Relaxed structures from a DFT study of an N vacancy near the interface of Si3N4 on the polar faces of GaN

They can include metastable forms and reference structures, such as a clean host or a free molecule. Learned potentials proposed many of the starting structures, and made any amorphous part.

A periodic cell (Ga75H21N145Si50, net moment 1 μB), relaxed in r2SCAN:
291
Lattice="11.4786 0 0 -0.4415 11.4701 0 -0.2932 -0.2245 23.9293" pbc="T T T"
N 10.21 1.22 0.471
N 0.038 6.557 0.604
N 9.194 4.373 0.717
N 6.121 4.929 0.749
N 7.042 1.94 0.767
N 3.878 2.655 0.817
N 10.571 9.596 0.796
N 1.74 0.393 0.866
N 0.795 3.519 0.867
N 3.075 5.742 0.855
N 8.32 7.317 0.906
N 5.282 8.046 0.9
N 2.187 8.821 0.86
N 7.449 10.372 0.865
N 4.359 11.134 0.904
Ga 8.774 2.477 1.274
Ga 9.263 10.937 1.301
Ga 6.611 0.253 1.446
Ga 0.445 1.637 1.39
Ga 5.723 3.122 1.409
Ga 4.764 6.239 1.41
Ga 1.805 6.993 1.379
Ga 10.152 7.803 1.363
Ga 0.867 10.143 1.4
Ga 3.386 0.905 1.55
Ga 2.62 4.052 1.459
Ga 10.97 4.823 1.454
Ga 7.838 5.524 1.461
Ga 7.015 8.602 1.502
Ga 3.941 9.302 1.502
N 8.809 2.487 3.274
N 10.112 7.821 3.311
N 9.229 10.918 3.274
N 6.573 0.174 3.385
N 0.375 1.714 3.351
N 5.672 3.23 3.36
N 2.592 3.977 3.399
N 10.979 4.801 3.36
N 7.878 5.528 3.373
N 4.828 6.294 3.377
N 1.705 7.064 3.356
N 7.02 8.603 3.413
N 3.924 9.348 3.42
N 0.827 10.101 3.369
N 3.487 0.937 3.459
Ga 1.689 0.423 4.015
Ga 10.102 1.215 3.989
Ga 7.031 1.974 3.971
Ga 0.823 3.487 4.005
Ga 9.217 4.251 3.992
Ga 6.109 5.007 4.019
Ga 3.038 5.785 3.983
Ga -0.042 6.579 4.017
Ga 8.352 7.319 4.003
Ga 5.25 8.065 4.04
Ga 2.136 8.839 4.022
Ga 10.538 9.625 3.968
Ga 7.478 10.401 4.004
Ga 3.921 2.728 4.05
Ga 4.376 11.136 4.053
N 10.091 1.215 5.944
N 7.01 1.978 5.93
N 0.815 3.505 5.949
N 9.213 4.268 5.934
N 3.026 5.793 5.939
N 8.338 7.334 5.938
N 10.523 9.638 5.92
N 7.458 10.402 5.946
N 1.69 0.449 5.967
N 3.91 2.742 5.985
N 6.117 5.02 5.955
N -0.069 6.574 5.954
N 5.237 8.085 5.972
N 2.135 8.864 5.962
N 4.358 11.154 5.987
Ga 6.568 0.199 6.601
Ga 3.457 0.958 6.612
Ga 0.377 1.729 6.616
Ga 8.765 2.486 6.588
Ga 5.679 3.238 6.602
Ga 2.579 4.017 6.606
Ga 10.979 4.781 6.589
Ga 7.882 5.549 6.564
Ga 4.787 6.292 6.59
Ga 1.71 7.072 6.58
Ga 10.095 7.868 6.588
Ga 7.008 8.617 6.573
Ga 3.904 9.365 6.592
Ga 0.805 10.138 6.606
Ga 9.216 10.904 6.604
N 8.752 2.505 8.533
N 5.664 3.243 8.546
N 10.979 4.795 8.534
N 7.868 5.573 8.497
N 4.78 6.292 8.531
N 1.7 7.079 8.511
N 10.088 7.903 8.529
N 6.995 8.633 8.509
N 3.894 9.367 8.523
N 6.548 0.201 8.554
N 3.449 0.972 8.554
N 0.373 1.743 8.571
N 2.569 4.02 8.554
N 0.8 10.149 8.56
N 9.202 10.915 8.554
Ga 9.194 4.311 9.128
Ga -0.075 6.608 9.127
Ga 8.321 7.359 9.131
Ga 5.231 8.089 9.12
Ga 1.697 0.455 9.23
Ga 10.079 1.232 9.184
Ga 6.99 1.985 9.191
Ga 3.89 2.752 9.215
Ga 0.82 3.523 9.237
Ga 6.118 5.026 9.16
Ga 3.003 5.805 9.187
Ga 2.129 8.857 9.166
Ga 7.436 10.401 9.19
Ga 4.317 11.15 9.168
Ga 10.527 9.675 9.257
N 9.177 4.363 11.049
N -0.106 6.656 11.041
N 8.313 7.389 11.047
N 5.236 8.069 11.043
N 10.049 1.255 11.118
N 6.117 5.007 11.109
N 2.984 5.821 11.126
N 2.132 8.837 11.092
N 4.277 11.12 11.101
N 1.692 0.461 11.172
N 6.986 1.981 11.155
N 3.882 2.769 11.163
N 0.806 3.551 11.228
N 7.414 10.407 11.157
N 10.516 9.74 11.265
Ga 6.47 0.175 11.728
Ga 8.771 2.583 11.689
Ga 10.94 4.89 11.657
Ga 7.846 5.637 11.732
Ga 4.774 6.293 11.688
Ga 6.97 8.604 11.718
Ga 3.905 9.305 11.685
Ga 0.345 1.723 11.824
Ga 5.65 3.234 11.759
Ga 1.637 7.076 11.762
Ga 10.052 7.916 11.757
Ga 9.122 11.008 11.843
Ga 3.449 0.966 11.852
Ga 2.587 4.069 11.906
Ga 0.894 10.135 11.872
H 3.601 1.082 13.412
H 0.231 1.515 13.358
N 9.01 2.972 13.532
N 6.181 0.087 13.578
N 10.771 5.254 13.585
N 4.977 6.188 13.581
N 6.93 8.329 13.619
N 4.019 8.769 13.645
N 8.038 5.775 13.659
N 1.331 7.199 13.671
N 9.912 7.852 13.669
N 1.497 9.923 13.698
N 2.939 4.315 13.774
N 9.093 -0.013 13.938
N 5.615 3.204 13.864
H 6.576 3.528 14.037
H -0.03 4.59 14.01
H 4.211 9.707 14.029
Si 9.152 4.597 14.09
Si 8.312 7.432 14.197
Si 5.417 7.699 14.217
Si 4.528 4.73 14.31
Si -0.26 6.891 14.266
Si 2.299 8.46 14.318
H 0.466 2.671 14.465
H 9.379 10.925 14.451
Si 5.771 1.45 14.607
Si 8.945 1.733 14.689
Si 7.027 11.201 14.661
N 0.55 3.463 15.107
Si 1.01 10.679 15.106
N 7.39 1.429 15.304
Si 2.179 3.917 15.251
N 1.442 0.895 15.468
N 3.355 2.733 15.828
N 9.229 4.321 15.754
N 10.852 10.528 15.773
N 4.84 0.702 15.914
N 10.152 1.834 15.915
N 5.537 7.779 15.939
N 8.328 7.827 15.931
N 4.661 4.914 16.025
N -0.405 6.836 16.032
N 2.677 8.26 15.991
N 6.673 10.274 16.044
Si 3.027 1.099 16.228
Si 10.659 3.472 16.174
Si -0.098 0.741 16.305
H 9.038 5.085 16.39
N 1.951 5.287 16.392
Si 6.914 8.627 16.558
Si 2.473 9.914 16.713
Si 4.568 3.405 16.844
H 6.667 2.387 16.866
Si 9.736 7.589 16.882
Si 4.147 8.076 16.909
Si 5.273 10.997 16.893
Si 3.442 5.424 17.181
Si 0.536 5.833 17.175
N 4.152 9.771 17.309
Si -0.289 10.158 17.426
N 5.962 2.729 17.534
N -0.381 4.226 17.629
N 2.514 1.399 17.856
N 10.114 8.956 17.88
N 11.182 0.284 18.016
H 6.817 6.122 17.951
N 1.322 9.977 18.012
N 9.424 6.428 18.098
N 3.947 6.752 18.088
N 3.595 4.001 18.186
H 2.013 0.638 18.282
N 6.842 8.852 18.317
N 6.591 0.228 18.358
H 8.962 2.102 18.431
N 0.681 6.824 18.666
Si 5.996 1.744 18.936
Si 2.823 2.671 18.887
Si 7.963 6.071 18.874
Si 10.096 3.879 19.075
Si 7.03 10.406 19.102
N 9.661 2.196 19.172
N 8.426 4.509 19.417
Si 10.648 6.444 19.357
Si 10.369 0.656 19.493
Si 9.961 9.191 19.549
Si 1.465 10.103 19.718
N 8.801 10.645 19.74
N 4.256 1.957 19.786
Si 4.246 6.145 19.773
Si 6.408 8.171 19.973
N 1.616 2.963 20.089
N -0.434 4.906 20.087
N 4.122 10.572 20.059
N 5.44 4.81 20.165
Si 1.607 7.185 20.206
N 2.312 8.705 20.239
N -0.17 9.948 20.218
N 9.985 7.677 20.295
N 6.587 2.512 20.351
N 2.576 5.751 20.353
N 7.522 6.922 20.361
N 4.841 7.678 20.384
N 2.158 0.223 20.466
Si 7.172 4.119 20.48
Si 3.855 0.417 20.646
Si 5.007 3.226 20.731
Si 1.237 4.573 20.663
N 6.645 9.751 20.657
Si 3.886 9.104 20.835
Si 1.206 1.5 21.074
H -0.35 10.442 21.083
N 11.033 0.947 21.166
Si 8.842 7.337 21.489
Si 8.076 10.192 21.462
N 0.668 7.269 21.748
H 0.25 8.195 21.726
N 8.529 0.322 22.14
N 7.36 4.307 22.221
N 8.676 8.85 22.263
N 4.061 0.777 22.369
N 4.527 3.454 22.351
N 0.823 4.755 22.364
N 9.567 5.963 22.404
Si 9.9 1.302 22.549
H 5.346 6.005 22.535
N 3.942 9.295 22.538
N 1.69 2.181 22.591
N 10.157 3.039 22.565
H 7.697 0.605 22.661
Si -0.159 6.135 22.74
Si 8.972 4.363 22.882
Si 5.749 4.649 22.934
Si 3.428 2.267 23.035
Si 0.426 3.294 23.08
Si 3.887 10.783 23.149
H 10.174 9.328 23.702
H 8 7.154 23.821
H 4.892 7.949 23.813
H 1.999 8.59 23.771
H 7.134 10.039 23.783

A periodic cell (Ga75H21N145Si50, net moment 1 μB), relaxed in r2SCAN:
291
Lattice="11.4786 0 0 -0.4415 11.4701 0 -0.2932 -0.2245 23.9293" pbc="T T T"
N 10.239 1.202 0.473
N 0.064 6.535 0.613
N 9.231 4.364 0.71
N 6.15 4.919 0.745
N 7.083 1.948 0.816
N 3.912 2.639 0.815
N 10.611 9.58 0.806
N 1.757 0.391 0.892
N 0.822 3.502 0.875
N 3.105 5.728 0.862
N 8.354 7.306 0.912
N 5.321 8.036 0.918
N 2.225 8.818 0.853
N 7.511 10.362 0.918
N 4.427 11.137 0.939
Ga 8.813 2.47 1.283
Ga 9.309 10.925 1.32
Ga 0.471 1.624 1.408
Ga 5.749 3.115 1.423
Ga 4.794 6.24 1.407
Ga 1.842 6.994 1.37
Ga 10.181 7.794 1.372
Ga 0.908 10.135 1.4
Ga 6.655 0.247 1.473
Ga 3.44 0.857 1.515
Ga 2.654 4.032 1.456
Ga 11.002 4.809 1.463
Ga 7.869 5.514 1.457
Ga 7.049 8.597 1.515
Ga 3.982 9.332 1.472
N 8.845 2.487 3.294
N 10.139 7.818 3.323
N 9.267 10.915 3.3
N 6.612 0.177 3.426
N 0.398 1.713 3.372
N 5.694 3.232 3.377
N 2.615 3.974 3.404
N 11.006 4.799 3.371
N 7.905 5.524 3.376
N 4.853 6.292 3.383
N 1.732 7.064 3.356
N 7.05 8.6 3.432
N 3.951 9.347 3.419
N 0.856 10.096 3.379
N 3.514 0.933 3.454
Ga 1.723 0.42 4.009
Ga 10.13 1.213 4.007
Ga 7.06 1.977 3.976
Ga 3.941 2.717 4.048
Ga 0.849 3.484 4.012
Ga 9.244 4.251 3.998
Ga 6.132 5.008 4.021
Ga 3.063 5.783 3.978
Ga -0.012 6.58 4.02
Ga 8.378 7.316 4.009
Ga 5.271 8.069 4.035
Ga 2.171 8.841 4.021
Ga 10.572 9.623 3.98
Ga 7.51 10.399 4.016
Ga 4.402 11.135 4.048
N 7.03 1.985 5.944
N 9.232 4.273 5.946
N 3.041 5.799 5.945
N 10.549 9.641 5.94
N 1.709 0.45 5.978
N 10.113 1.218 5.969
N 3.925 2.743 5.994
N 0.832 3.506 5.965
N 6.135 5.027 5.963
N -0.048 6.578 5.964
N 8.361 7.338 5.951
N 5.254 8.09 5.978
N 2.153 8.869 5.973
N 7.482 10.404 5.967
N 4.373 11.157 5.999
Ga 6.585 0.203 6.597
Ga 3.472 0.959 6.616
Ga 0.4 1.728 6.627
Ga 8.783 2.49 6.593
Ga 5.695 3.242 6.598
Ga 2.597 4.023 6.604
Ga 10.999 4.788 6.592
Ga 7.9 5.554 6.564
Ga 4.802 6.3 6.589
Ga 1.73 7.081 6.586
Ga 10.117 7.873 6.596
Ga 7.023 8.618 6.574
Ga 3.921 9.368 6.596
Ga 0.828 10.143 6.62
Ga 9.238 10.905 6.616
N 8.76 2.511 8.545
N 5.671 3.251 8.55
N 10.992 4.807 8.544
N 7.879 5.585 8.502
N 4.788 6.305 8.539
N 1.712 7.096 8.527
N 10.104 7.917 8.546
N 7 8.639 8.517
N 3.898 9.371 8.538
N 6.553 0.206 8.561
N 3.453 0.98 8.573
N 0.389 1.744 8.599
N 2.578 4.033 8.561
N 0.816 10.162 8.593
N 9.217 10.922 8.575
Ga 9.202 4.319 9.121
Ga 6.126 5.036 9.148
Ga -0.06 6.621 9.137
Ga 8.334 7.372 9.126
Ga 5.236 8.1 9.128
Ga 10.086 1.242 9.193
Ga 6.993 1.989 9.189
Ga 3.898 2.766 9.207
Ga 0.829 3.533 9.235
Ga 3.011 5.818 9.188
Ga 2.139 8.868 9.195
Ga 7.445 10.408 9.185
Ga 4.323 11.153 9.164
Ga 1.71 0.463 9.266
Ga 10.541 9.689 9.28
N 9.175 4.376 11.042
N 8.324 7.413 11.045
N 10.046 1.275 11.132
N 6.119 5.02 11.098
N 2.985 5.837 11.132
N -0.092 6.673 11.059
N 5.231 8.085 11.064
N 2.134 8.851 11.141
N 4.265 11.121 11.106
N 6.973 1.981 11.161
N 3.878 2.789 11.167
N 0.804 3.563 11.231
N 7.415 10.417 11.152
N 1.709 0.472 11.253
N 10.53 9.769 11.312
Ga 10.933 4.903 11.643
Ga 6.465 0.17 11.718
Ga 8.753 2.6 11.683
Ga 7.845 5.657 11.704
Ga 4.778 6.298 11.683
Ga 6.974 8.619 11.712
Ga 3.907 9.31 11.733
Ga 3.486 0.996 11.83
Ga 0.332 1.747 11.836
Ga 5.653 3.256 11.76
Ga 1.648 7.084 11.8
Ga 10.061 7.933 11.76
Ga 2.577 4.089 11.896
Ga 0.913 10.132 11.939
Ga 9.102 11.036 11.863
H 3.862 1.193 13.44
H 0.172 1.574 13.374
N 8.884 3.017 13.53
N 6.066 -0.021 13.55
N 10.739 5.25 13.572
N 8.014 5.821 13.622
N 4.972 6.179 13.577
N 6.927 8.353 13.614
N 1.34 7.184 13.721
N 9.927 7.859 13.676
N 4.001 8.742 13.725
N 5.538 3.196 13.838
N 2.9 4.341 13.77
N 1.515 9.891 13.83
N 8.954 0.064 13.902
H -0.071 4.585 13.993
H 6.507 3.444 14.071
Si 9.094 4.632 14.071
H 4.205 9.684 14.094
Si 8.315 7.453 14.174
Si 5.432 7.681 14.211
Si 4.505 4.726 14.302
Si -0.264 6.872 14.269
H 0.389 2.737 14.417
Si 2.314 8.406 14.448
Si 5.519 1.35 14.499
H 9.283 11.061 14.465
Si 6.921 11.2 14.636
Si 8.766 1.771 14.668
N 0.507 3.463 15.13
Si 0.73 10.673 15.056
Si 2.134 3.957 15.239
N 7.188 1.419 15.25
N 1.431 0.859 15.433
N 10.504 10.765 15.499
N 9.161 4.405 15.742
N 3.332 2.773 15.791
N 4.613 0.54 15.883
N 10.013 1.934 15.884
N 5.599 7.713 15.928
N 8.338 7.808 15.908
N 4.65 4.907 16.024
N -0.406 6.794 16.027
N 6.596 10.255 16.021
N 2.702 8.088 16.13
Si -0.207 0.87 16.205
Si 2.949 1.209 16.185
Si 10.574 3.543 16.159
H 8.961 5.176 16.363
N 1.942 5.255 16.423
Si 6.938 8.617 16.54
N 1.056 9.963 16.587
H 6.595 2.248 16.768
Si 4.572 3.397 16.829
Si 9.729 7.53 16.861
Si 4.241 7.957 16.905
Si 5.183 10.921 16.901
Si -0.542 10.202 17.096
Si 3.432 5.376 17.214
Si 0.532 5.816 17.19
Si 2.391 9.424 17.414
N 4.152 9.648 17.364
N 5.926 2.624 17.466
N 11.074 4.23 17.619
N 2.518 1.289 17.838
N 10.089 8.953 17.765
N 11.178 0.281 17.886
H 6.86 6.084 17.949
H 1.765 0.685 18.141
N 9.456 6.423 18.121
N 4.009 6.678 18.117
N 3.589 3.922 18.173
N 6.879 8.822 18.287
N 6.538 0.162 18.351
H 9.064 2.071 18.395
N 0.722 6.829 18.663
Si 5.991 1.704 18.911
Si 2.837 2.578 18.896
Si 7.997 6.038 18.883
Si 10.126 3.859 19.087
Si 7.081 10.375 19.057
N 9.737 2.162 19.16
N 8.457 4.469 19.411
Si 10.692 6.452 19.373
Si 10.441 0.611 19.47
Si 10.127 9.207 19.454
Si 1.922 10.061 19.666
N 8.89 10.604 19.705
N 4.286 1.907 19.77
Si 4.297 6.096 19.803
N 0.088 9.954 19.882
Si 6.459 8.15 19.962
N 3.853 10.447 20.047
N 1.613 2.914 20.064
N 5.48 4.76 20.144
N -0.394 4.9 20.075
N 6.615 2.466 20.31
N 7.589 6.914 20.345
Si 1.637 7.1 20.272
N 10.06 7.734 20.278
N 2.611 5.671 20.357
N 4.915 7.621 20.401
N 2.38 8.556 20.4
N 2.19 0.246 20.451
Si 7.206 4.067 20.474
N 6.672 9.754 20.609
Si 3.85 0.407 20.731
Si 5.037 3.182 20.725
Si 1.265 4.517 20.671
H -0.032 10.363 20.807
Si 3.941 8.991 20.972
Si 1.23 1.461 21.087
N 11.07 0.884 21.154
Si 8.112 10.168 21.445
Si 8.902 7.346 21.47
N 0.68 7.201 21.775
H 0.337 8.154 21.782
N 8.56 0.295 22.114
N 7.391 4.259 22.208
N 4.559 3.433 22.339
N 8.687 8.831 22.26
N 4.141 0.751 22.382
N 0.838 4.711 22.365
N 9.593 5.942 22.382
Si 9.926 1.262 22.543
H 5.396 5.975 22.516
H 7.705 0.533 22.626
N 1.726 2.154 22.591
N 10.186 3.001 22.552
N 4.098 9.294 22.604
Si -0.146 6.087 22.763
Si 9.002 4.334 22.873
Si 5.78 4.619 22.932
Si 3.48 2.215 23.036
Si 0.457 3.251 23.09
Si 4.454 10.821 23.139
H 10.213 9.323 23.714
H 8.028 7.16 23.828
H 4.936 7.973 23.829
H 2.055 8.624 23.765
H 7.122 10.09 23.834

A periodic cell (Ga75H21N145Si50, net moment 1 μB), relaxed in r2SCAN:
291
Lattice="11.4786 0 0 -0.4415 11.4701 0 -0.2932 -0.2245 23.9293" pbc="T T T"
N 10.224 1.267 0.475
N 0.102 6.646 0.52
N 9.24 4.429 0.697
N 6.169 4.972 0.735
N 7.071 1.979 0.79
N 3.914 2.724 0.84
N 2.247 8.919 0.85
N 10.615 9.668 0.782
N 1.757 0.475 0.892
N 0.825 3.591 0.866
N 3.11 5.8 0.854
N 8.363 7.383 0.899
N 5.317 8.098 0.942
N 7.489 10.427 0.908
N 4.398 11.217 0.988
Ga 8.806 2.534 1.274
Ga 1.882 7.147 1.296
Ga 10.209 7.871 1.325
Ga 9.303 10.98 1.311
Ga 0.464 1.7 1.402
Ga 5.759 3.175 1.426
Ga 11.022 4.923 1.424
Ga 7.886 5.591 1.44
Ga 4.796 6.295 1.407
Ga 0.965 10.172 1.357
Ga 6.667 0.3 1.521
Ga 2.645 4.127 1.472
Ga 7.048 8.656 1.528
Ga 3.916 9.34 1.515
Ga 3.402 0.963 1.571
N 8.837 2.536 3.281
N 11.007 4.862 3.341
N 10.15 7.873 3.293
N 9.258 10.965 3.291
N 6.609 0.227 3.445
N 0.392 1.774 3.365
N 5.701 3.279 3.376
N 2.616 4.027 3.413
N 7.91 5.578 3.361
N 4.858 6.339 3.384
N 1.735 7.107 3.351
N 7.057 8.648 3.441
N 0.847 10.169 3.385
N 3.511 0.99 3.486
N 3.971 9.403 3.46
Ga 1.707 0.47 4.018
Ga 10.127 1.26 3.997
Ga 7.062 2.03 3.989
Ga 0.843 3.544 4.001
Ga 9.251 4.304 3.975
Ga 6.14 5.06 4.015
Ga 3.057 5.845 3.973
Ga -0.001 6.637 4.004
Ga 8.396 7.366 3.995
Ga 5.278 8.114 4.046
Ga 2.16 8.891 3.986
Ga 10.578 9.674 3.964
Ga 7.515 10.441 4.026
Ga 3.943 2.777 4.058
Ga 4.397 11.181 4.073
N 7.032 2.017 5.949
N 9.235 4.302 5.929
N 3.044 5.834 5.947
N 8.366 7.37 5.942
N 10.547 9.673 5.935
N 1.706 0.488 5.987
N 10.112 1.249 5.962
N 3.927 2.779 6.001
N 0.829 3.54 5.958
N 6.14 5.058 5.958
N -0.049 6.612 5.958
N 5.258 8.12 5.988
N 2.15 8.905 5.963
N 7.483 10.437 5.973
N 4.373 11.193 6.018
Ga 6.586 0.233 6.603
Ga 3.467 0.994 6.621
Ga 0.397 1.761 6.626
Ga 8.788 2.522 6.589
Ga 5.698 3.276 6.598
Ga 2.594 4.059 6.597
Ga 10.998 4.822 6.582
Ga 7.907 5.584 6.552
Ga 4.805 6.328 6.585
Ga 1.73 7.12 6.575
Ga 10.121 7.906 6.591
Ga 7.028 8.645 6.572
Ga 3.913 9.394 6.591
Ga 0.829 10.172 6.612
Ga 9.242 10.935 6.614
N 8.763 2.522 8.543
N 5.674 3.264 8.547
N 10.989 4.818 8.537
N 7.885 5.595 8.491
N 4.791 6.317 8.536
N 1.712 7.118 8.524
N 10.107 7.933 8.546
N 7.003 8.652 8.516
N 3.893 9.383 8.54
N 6.556 0.219 8.565
N 3.449 0.995 8.581
N 0.389 1.752 8.603
N 2.574 4.046 8.554
N 0.817 10.176 8.594
N 9.221 10.934 8.575
Ga 9.202 4.329 9.12
Ga 6.133 5.049 9.139
Ga -0.058 6.629 9.126
Ga 8.336 7.38 9.117
Ga 5.236 8.114 9.12
Ga 10.086 1.251 9.195
Ga 6.995 2.002 9.187
Ga 3.898 2.782 9.196
Ga 0.826 3.542 9.226
Ga 3.009 5.832 9.17
Ga 2.134 8.885 9.208
Ga 7.45 10.419 9.179
Ga 4.323 11.164 9.156
Ga 1.708 0.468 9.274
Ga 10.548 9.702 9.282
N 9.171 4.363 11.045
N -0.089 6.659 11.048
N 8.326 7.403 11.035
N 10.046 1.261 11.139
N 6.127 5.017 11.086
N 2.982 5.83 11.113
N 5.231 8.086 11.059
N 7.419 10.413 11.147
N 4.265 11.117 11.098
N 6.973 1.978 11.159
N 3.88 2.789 11.156
N 0.797 3.548 11.221
N 2.126 8.857 11.17
N 1.713 0.453 11.278
N 10.54 9.765 11.324
Ga 10.931 4.89 11.636
Ga 6.468 0.164 11.707
Ga 8.754 2.586 11.687
Ga 7.848 5.651 11.708
Ga 4.775 6.289 11.65
Ga 10.066 7.922 11.737
Ga 6.98 8.614 11.697
Ga 3.91 9.306 11.736
Ga 3.493 0.997 11.799
Ga 0.333 1.735 11.844
Ga 5.656 3.256 11.754
Ga 1.648 7.07 11.789
Ga 2.566 4.081 11.873
Ga 9.106 11.018 11.864
Ga 0.911 10.121 12.009
H 3.903 1.208 13.435
H 0.185 1.524 13.378
N 6.041 -0.06 13.527
N 8.899 2.964 13.541
N 4.96 6.149 13.54
N 10.735 5.209 13.564
N 8.025 5.798 13.634
N 9.943 7.835 13.64
N 6.942 8.323 13.594
N 2.869 4.307 13.745
N 1.344 7.124 13.705
N 4.002 8.698 13.73
N 5.509 3.183 13.821
N 8.936 -0.001 13.949
H -0.08 4.536 13.982
N 1.512 9.812 13.965
H 6.47 3.418 14.089
Si 9.094 4.588 14.071
H 4.191 9.639 14.11
Si -0.27 6.833 14.243
Si 8.343 7.44 14.161
Si 5.447 7.641 14.166
Si 4.47 4.705 14.266
H 0.367 2.643 14.398
Si 5.433 1.307 14.451
Si 2.329 8.314 14.459
H 9.237 10.973 14.494
Si 6.864 11.186 14.646
Si 8.738 1.719 14.684
N 0.477 3.38 15.103
N 7.136 1.399 15.223
Si 2.1 3.9 15.208
Si 0.792 10.563 15.252
N 1.389 0.778 15.514
N 9.153 4.326 15.735
N 10.565 10.604 15.678
N 4.513 0.464 15.825
N 3.29 2.726 15.769
N 9.988 1.815 15.912
N 5.646 7.66 15.874
N 8.39 7.871 15.883
N 4.591 4.895 15.979
N -0.439 6.75 15.989
N 6.479 10.241 16.012
Si 10.548 3.425 16.138
N 2.726 7.917 16.133
Si 2.909 1.172 16.209
Si 11.238 0.754 16.3
H 9.009 5.101 16.368
N 1.894 5.179 16.395
Si 6.952 8.623 16.461
H 6.536 2.217 16.728
Si 4.525 3.388 16.784
Si 9.755 7.547 16.879
Si 4.314 7.874 16.864
N 1.185 9.947 16.874
Si 5.007 10.864 16.879
Si 0.444 5.683 17.115
Si 3.389 5.364 17.186
Si -0.459 10.143 17.294
N 5.886 2.642 17.418
N 4.099 9.519 17.425
Si 2.404 9.041 17.541
N 11.035 4.112 17.596
N 2.542 1.282 17.872
H 6.832 6.012 17.859
N 10.183 8.878 17.919
N 11.186 0.231 18.021
N 3.566 3.916 18.138
N 9.425 6.365 18.057
N 4.074 6.634 18.083
N 6.895 8.803 18.183
N 6.186 0.139 18.325
H 1.965 0.561 18.279
H 8.959 1.989 18.502
N 0.621 6.638 18.537
Si 7.973 5.956 18.788
Si 7.044 10.488 18.79
Si 5.881 1.728 18.864
Si 2.799 2.613 18.882
Si 10.103 3.781 19.08
N 9.673 2.102 19.223
N 2.123 8.662 19.232
Si 10.624 6.369 19.338
N 8.438 4.414 19.361
Si 10.406 0.576 19.566
Si 10.211 9.173 19.624
Si 6.556 8.108 19.746
N 4.235 1.976 19.793
Si 4.314 6.188 19.795
Si 1.622 7.171 19.895
N 9.08 10.507 19.948
N 1.61 2.978 20.065
N -0.44 4.841 20.064
N 5.474 4.824 20.141
N 2.617 5.775 20.225
N 7.587 6.859 20.238
N 3.774 10.459 20.234
N 6.557 2.486 20.265
N 10.039 7.644 20.278
N 4.971 7.766 20.327
N 0.116 9.897 20.27
N 6.6 9.796 20.44
Si 1.891 9.997 20.417
N 2.184 0.332 20.521
Si 7.209 4.058 20.459
Si 1.26 4.599 20.625
Si 3.837 0.516 20.74
Si 5.011 3.26 20.708
Si 4.869 9.413 20.975
H -0.222 10.576 20.951
Si 1.224 1.562 21.118
N 11.087 0.951 21.209
Si 8.851 7.308 21.437
Si 8.106 10.172 21.393
N 0.789 7.287 21.516
H 0.354 8.207 21.522
H 2.059 9.471 21.794
N 8.554 0.294 22.132
N 7.416 4.283 22.184
N 8.495 8.763 22.207
N 4.567 3.493 22.337
N 0.88 4.801 22.322
N 9.632 5.976 22.344
N 4.133 0.834 22.422
H 5.442 6.029 22.502
Si 9.925 1.304 22.562
N 1.743 2.261 22.605
N 10.208 3.055 22.555
Si -0.059 6.217 22.644
N 4.913 9.624 22.625
H 7.746 0.549 22.702
Si 9.038 4.387 22.861
Si 5.811 4.669 22.925
Si 3.461 2.335 23.07
Si 0.465 3.357 23.083
Si 4.174 10.915 23.246
H 10.267 9.418 23.689
H 8.018 7.283 23.817
H 7.095 10.095 23.829
H 4.997 8.034 23.858
